When monoclinic ordered Zn₀.₂₅Cd₀.₂₅Hg₀.₅S₀.₇₅Se₀.₂₅ (#6) is calculated with LDA (remark: doubtful: it includes the strain energy of another functional's geometry), the mixing energy relative to Cd₂Hg₂S₃Se and Zn₂Hg₂S₃Se in the Pm structure is 4.215 meV per atom.